Within r²SCAN+U, rhombohedral BaCo₃C₄O₁₂ [R3, rhombohedral] is found to have a magnetization M of 0.00 μB/atom.
monoclinic CrAlSe₃ [P2₁/m, monoclinic] was studied in r²SCAN+rVV10, where its average Al Bader charge equals 2.22 e, its average Cr Bader charge equals 1.28 e and its average Se Bader charge equals -1.17 e.
Within r2SCAN, orthorhombic Mg₁₀LaBa [Pmmm, orthorhombic] is found to have a L* (CIELAB colour) of 85, an a* value of 1, a b* coordinate in CIELAB colour space of -2 and a chroma C* of 2.
monoclinic NiCr₃As₄ [P2/m, monoclinic] was studied in r2SCAN, where its nearest-neighbour bond length d(Ni–As) equals 2.47 angstrom and its nearest-neighbour bond length d(Cr–As) equals 2.52 angstrom.
KTl2BiI6 [R3] was studied in r²SCAN+rVV10, where its ΔE_hull equals 53 meV atom⁻¹, its atomization energy per atom equals 2.48 eV per atom, its density ρ equals 5.16 g/cm³ and its formation energy per atom including spin-orbit coupling equals -0.718 eV per atom.
Within r2SCAN, monoclinic NiGeSe [P2₁/c, monoclinic] is found to have a plasma energy ħω_p of 1.56 eV, a root-mean-square Fermi velocity of 3.50 ×10⁵ m/s, a figure of merit ρ_0λ of 76.3 ×10⁻¹⁶ Ω m², a lowest plasma frequency ω_p of 1.47 eV, a largest principal value of ω_p of 1.63 eV and a ρλ product along the best axis of 73.1 ×10⁻¹⁶ Ω m².
Within r2SCAN, Pm3AgO6 [P-1] is found to have a hole eff. mass (b direction) of 1.1 m_e, a hole mass m_h at 26 degrees from [101] of 6.6 m_e and a hole mass m_h at 9 degrees from [101̄] of 7.7 m_e.
Within r2SCAN, monoclinic BiSmO₄ [C2/c, monoclinic] is found to have a conduction-band density-of-states effective mass of 0.38 m_e, an effective density of states at the conduction band edge at 300 K of 5.8e+18 per cm³, an energy of the next conduction band above the lowest one of 1.29 eV, a valence-band hole effective mass of 3.9 m_e, an effective hole mass for density of states calculations of 4.0 m_e and a N_v at 300 K of 2e+20 per cm³.
RbNiCl3 [P63/mmc] was studied in r²SCAN+U, where its effective mass of electrons equals 11.00 m_e.
monoclinic Pd₂Sr₃Sb₄ [C2/m, monoclinic] was studied in r²SCAN+rVV10, where its Pd-site V_zz equals -5.68 ×10²¹ V/m², its EFG asymmetry (Pd) equals 0.95, its Pd quadrupolar coupling constant C_Q (absolute value) equals 90.7 MHz and its maximum palladium nuclear quadrupole resonance (NQR) frequency equals 24.2 MHz.
La2PdSn4 [Amm2] was studied in r2SCAN, where its C44 equals 37.2 GPa, its C55 equals 40.6 GPa and its C66 equals 40.2 GPa.
Within r2SCAN, tetragonal CoTa₄Si [P4/mcc, tetragonal] is found to have a ρλ along the worst axis of 23.1 ×10⁻¹⁶ Ω m².